Simulation summary

Calculations on monoclinic Cs₂SnZn₂Te₄ (C2/m) with LDA (remark: doubtful) yield a mean electron effective mass of 0.34 electron masses.
With GGA-PBEsol, we obtain for hexagonal NaNbO₂ (P6₃/mmc) a shear modulus (Hill average) of 93.30 GPa, a Young's modulus (Hill average) of 232.6 GPa, an elastic constant C11 of 374.0 GPa, an elastic constant C12 of 109.2 GPa and an elastic constant C13 of 33.84 GPa.
Calculations on monoclinic MgPb₂I₆ (C2/m) with HSE12s yield a calculated band gap of 3.11 eV.
Calculations on tetragonal HfRuCuSi₂ (I4̄m2) with TM yield a volume of 14.3 Å³ per atom.
Calculations on AgPt (P4/nmm) with PET-OMAD-S (machine-learned potential) yield a shear modulus (Hill average) of 58.83 GPa, a Young's modulus (Hill average) of 158.2 GPa, an elastic constant C11 of 304.4 GPa, an elastic constant C12 of 89.26 GPa, an elastic constant C13 of 133.8 GPa and an elastic constant C33 of 210.3 GPa.
With GGA-PBEsol, we obtain for hexagonal Zr₂PtPdGe₂ (P6̄m2) a formation energy of -0.86 eV per atom.
Calculations on cubic ScAgNiSn (F4̄3m) with WC yield a density of states within about 0.2 eV of the Fermi level of 0.426 states/eV per atom and a mean Fermi velocity of 4.472 10⁵ m/s.
Calculations on NiB (Cmcm) (+2.25% shear strain between [100] and [010]) with r²SCAN yield a density of states within about 0.2 eV of the Fermi level of 0.269 states/eV per atom, a mean Fermi velocity of 4.817 10⁵ m/s, an energy relative to the unstrained cell of 1.715 meV/atom and a shear stress of 3.093 GPa.
Calculations on tetragonal CaIr₂SiGe (I4mm) ((100) biaxial strain, ε = -1%) with LDA yield a density of states within about 0.2 eV of the Fermi level of 0.274 states/eV per atom, an energy relative to the unstrained cell of 2.927 meV/atom and a mean in-plane stress, positive in tension of -2.894 GPa.
With LDA, we obtain for trigonal In₃Ga₃As₄Bi₂ (P3m1) a density of states within about 0.4 eV of the Fermi level of 0.128 states/eV per atom.
With PET-MAD-S 1.6 (machine-learned potential), we obtain for Ge2STe (Cm) (-0.5% biaxial strain in the (001) plane) (remark: doubtful: it relaxed to a cell whose proportions differ from the given one's by over 8%) a volume of 24.8 Å³ per atom.
Calculations on hexagonal TiS (P6̄m2) (+2.25% shear, axes [11̄00] and [0001]) with MACE-MPA-0 (machine-learned potential) yield a lowest optical phonon at the zone centre (negative if imaginary) of 272.9 cm⁻¹.
Calculations on tetragonal Ga₄SbAsBi₂ (I4̄) with MGGAC yield a hole mass (harmonic mean over directions) of 0.070 m_e.
With rev-vdW-DF2, we obtain for rhombohedral WTe₂ (R3m) a volume of 25.9 Å³ per atom.
With r²SCAN, we obtain for orthorhombic IrB₂ (Pmmn) a volume of 9.5 Å³ per atom.
With LDA, we obtain for monoclinic Ba₂SnPbO₆ (C2/m) a mean electron effective mass of 0.48 electron masses.
Calculations on cubic SrPbFeBiO₆ (F4̄3m) with HSE06 (remark: not the ground state) yield a largest spin moment on one atom of 4.157 μB.
Calculations on tetragonal MnRuNiGa (I4̄m2) with HSE06 yield a calculated band gap of 0.00 eV.
With r²SCAN, we obtain for Ga5P4Sb (Imm2) a lowest optical phonon at the zone centre (negative if imaginary) of 62.52 cm⁻¹, a mean lattice thermal conductivity at 300 K of 32.09 W/(m K) and a mean lattice thermal conductivity at 300 K with a single isotope of each element of 33.51 W/(m K).
With HSEsol, we obtain for tetragonal Au₂Cu (I4/mcm) (remark: doubtful) a density of states within about 0.2 eV of the Fermi level of 0.283 states/eV per atom.
With LDA (VWN), we obtain for β-W-type Nb₃In a density of states within about 0.2 eV of the Fermi level of 1.620 states/eV per atom.
Calculations on monoclinic HfSnS₂Se₂ (Cm) (-4.5% strain along [001], no Poisson relaxation) with HSE06+D3(BJ) (remark: doubtful) yield a calculated smallest direct gap of 0.956 eV.
With HSE06, we obtain for hexagonal Ge₃C (P6₃mc) a formation energy of 0.61 eV per atom.
With GGA-PBEsol, we obtain for Ta4AlW5 (P4/mmm) (-0.5% biaxial strain in the (001) plane) a volume of 16.2 Å³ per atom.
With HSE06, we obtain for K2NiF4-type Ca₂SiO₄ (I4/mmm) ((100) biaxial strain, ε = +2%) a calculated smallest direct gap of 6.881 eV, an energy relative to the unstrained cell of 7.857 meV/atom and a mean in-plane stress, positive in tension of 6.053 GPa.
Calculations on hexagonal Zr₃Rh₂NiGa₃ (P6̄2m) with GGA-PBEsol yield a density of states within about 0.2 eV of the Fermi level of 0.540 states/eV per atom, a shear modulus (Hill average) of 69.44 GPa, a Young's modulus (Hill average) of 182.5 GPa, an elastic constant C11 of 256.6 GPa, an elastic constant C12 of 106.2 GPa and an elastic constant C13 of 136.8 GPa.
Calculations on tetragonal HfZrCN (P4/mmm) with GGA-PBEsol yield a formation energy of -1.51 eV per atom.
Calculations on Rh4As4Se3S (Cm) with r²SCAN yield a volume of 17.9 Å³ per atom.
With r²SCAN, we obtain for orthorhombic V₃Al (Cmmm) an electron-phonon coupling constant λ of 1.048 and an electrons' mean free path at 300 K of 1.934 nm.
With r2SCAN+SOC, we obtain for orthorhombic GaInNAs (Pmn2₁) ((001) biaxial strain, ε = -1%) a density of states within about 0.2 eV of the Fermi level of 0.016 states/eV per atom, an energy relative to the unstrained cell of 1.572 meV/atom and a mean in-plane stress, positive in tension of -1.355 GPa.
With PET-OMat-S (machine-learned potential), we obtain for tetragonal CaMgPb (P4/nmm) (at p = 2 GPa) a lowest optical phonon at the zone centre (negative if imaginary) of 55.90 cm⁻¹.
Calculations on tetragonal KLi₂VO₄ (I4̄2m) with r²SCAN yield a formation energy of -2.45 eV per atom.